We ran r2SCAN+SOC on the (112̄0) facet of C2 N2 Nb3 Ta1 (space group P6̄m2) (d_slab = 7.5 Å) and found that its electron work function is 4.12 eV. We ran optB88-vdW on the (101) facet of O2 Sc4 Sn3 Y2 (space group I4/mmm) (d_slab = 8.5 Å) and found that its EA is 2.54 eV.